Computed values

HSE06 run on ordered Mg0.75Cd0.25Te (P-43m), zinc at an interstitial site, an ordered alloy finished: nearest-neighbour Zn–Te distance, charge state +2 = 2.70 Å, nearest-neighbour Zn–Mg distance, charge state 0 = 2.81 Å